When a Zn atom (neighbours O at 1.94, 2.00 and 2.01 Å; H at 1.74 Å; nearest metal Zn at 2.74 Å; 1.74 Å from the defect) at an O vacancy holding one H (charge +1; as H on metal; the missing O was bonded to 2 In and 1 Zn; nearest metals Zn at 2.0 Å, In at 2.1 Å, In at 2.5 Å, Zn at 2.8 Å and Zn at 3.2 Å) in amorphous InZnO_x (In/Zn = 1/5) is calculated with LAK ΔSCF on r2SCAN geometries (remark: not checked against measurements; a learned potential made the glass; without the cell's charged background, about 0.2 eV higher per unit of positive charge), the Zn 2p chemical shift in binding energy, referenced to the average of all Zn sites in the defect-free film is 0.26 eV.